First-principles data

DFT (r2SCAN) run on Ti₂CuH₂ [I4/mmm, No. 139], Au substitutional on Cu, 1/5 substitution finished: average DOS within approximately ±0.4 eV of the Fermi level = 0.726 states/eV per atom
DFT (PBEsol) run on TiCoGe2 [P4/nmm], (100) surface, 7.4 Å film finished: WF = 4.4 eV
DFT (r2SCAN) run on La₃Ni₃Ge₂, (001) slab, roughly 8 angstroms thick, using the ordered phase's crystallographic axes, outermost lanthanum atoms replaced by yttrium finished: calculated bandgap = 0.0 eV
DFT (r2SCAN) run on SrCuPtGe₂(100) [I4̄m2, No. 119], 12.9 Å thick film finished: WF = 3.7 eV
mBEEF run on YTi3Pd12 [P4/mmm], neutral Pd-on-Ti antisite (site 1 of 2), 32-atom cell, from the pure elements (remark: doubtful: it includes the strain energy of another functional's geometry) finished: defect formation enthalpy ΔH_f = 3.0 eV
OFR2 run on TiVGe [P4/nmm, No. 129], Sn substitutional on Ge, 1/8 substitution finished: average DOS within approximately ±0.4 eV of the Fermi level = 0.634 states/eV per atom
HISS run on Zr₂Sn₃S₇Se₃ [Cm, No. 8], nanosheet, number of layers: 1 finished: electron affinity χ = 5.2 eV
PET-OMat-S (machine-learned potential) run on NbPtSi [Pnma, No. 62], Fe substitutional on Pt, 1/8 substitution finished: substitution energy E_sub = 0.6 eV
MACE-MPA-0 (machine-learned potential) run on Nb₆CuAs₂ [P6̄2m, No. 189] finished: formation enthalpy = -0.3 eV atom⁻¹
vdW-DF-cx run on In₃GaTeSe₃, nanosheet (remark: doubtful: it includes the strain energy of another functional's geometry) finished: formation enthalpy = -0.3 eV atom⁻¹
SevenNet-l3i5 (machine-learned potential) run on Gd₂ZrO₅ [Cmcm, No. 63] finished: wavenumber of the lowest-lying optical phonon at the Brillouin zone centre (negative if imaginary) = 79.02 cm⁻¹
HSEsol run on TiTa₆W [Pm3̄, No. 200] finished: average DOS within approximately ±0.4 eV of the Fermi level = 0.646 states/eV per atom